First-principles data

Li2SiO3 (space group Cmc21), ion: Li, by: vacancy, directions: 3
functional: r2SCAN (on a learned potential's structures, which DFT didn't relax again where its forces were small, with any size correction from that potential's own relaxations)
migration barrier for Li by vacancies in all three directions: 0.84 eV